With rev-vdW-DF2, we obtain for CCHCHCC adsorbed on Ir(211) precovered with 3.7 O per nm² (1.09 nm² cell) a shortest C-Ir distance (adsorbate C, surface Ir) of 2.02 Å, a longest carbon-carbon bond length in the adsorbate of 1.43 Å and a C–H bond length in the adsorbate of 1.09 Å.